First-principles data

Crystal	System	Method	Remark	Permittivity between fields of ±1 MV/cm (along b)	Polarization induced by 1 MV/cm (along b, in the stiffer sense) [μC/cm²]	Energy density stored at 1 MV/cm (along b, in the stiffer sense) [J/cm³]	Polarization induced by 1 MV/cm (along b, in the softer sense) [μC/cm²]	Energy density stored at 1 MV/cm (along b, in the softer sense) [J/cm³]
anatase polymorph of TiO₂ with 2 Al and 1 Mo incorporated substitutionally at Ti sites for every 8 formula units	most stable arrangement identified, unstressed, Cm (No. 8), ideal anatase frame with a ≤ b, mechanically clamped monodomain at 0 K	r2SCAN+rVV10 with PBEsol's Born charges and ε∞	this method missed its lab check	38.5	3.32	1.64	3.33	1.65